First-principles data

Task: estimate the transition-state theory on rev-vdW-DF2//r²SCAN+rVV10 result for the reaction O-H* + Si2H6 → O-SiH2(SiH3)* + H2 on amorphous SiO₂ surface bearing 4.1 OH groups per nm² (1.45 nm² surface unit cell, gas-phase pressure of 10 Pa) (remark: this method missed its lab check on sticking probabilities; one patch of a glass that a learned potential made; the slab has a lower form).
Answer: Arrhenius activation energy E_a with the adsorbed state as initial state, T = 250 °C 1.38 eV, log k (base 10, k in s⁻¹) for the surface reaction from the adsorbed state at 250 °C -2.6, log10(k_rev/s⁻¹) at 250 °C -10.5 and base-10 logarithm of the reactive sticking coefficient, 250 °C -14.1